{"formula": "alpha-quartz SiO2", "sg": "P3_221", "case": "substitutional As on the Si site (As_Si), charge 0, spin 1/2, about C2 symmetry, nucleus: O with 1 Si at 1.63 Å and 1 As at 1.74 Å, 1.74 Å from the atom with the most spin, mean of 2 alike", "xc": "HSE", "remark": "this charge is never the stable one", "a_iso(¹⁷O) [MHz]": -23.6, "oxygen-17 anisotropic hyperfine constant b, defined by A∥ = a + 2b [MHz]": -7.57, "¹⁷O quadrupole coupling constant [MHz]": -7.88, "nuclear quadrupole coupling asymmetry η": 0.38, "Voronoi atomic spin population ρ [electrons]": 0.040, "PAW-sphere s spin population of the atom [electrons]": 0.003}